Simulation summary

ZnHgIn8Sb8Se2 (Cm); N12 (remark: doubtful: it includes the strain energy of another functional's geometry); energy of mixing from HgIn4Sb4Se and ZnIn4Sb4Se in the R3m structure -3.417 meV/atom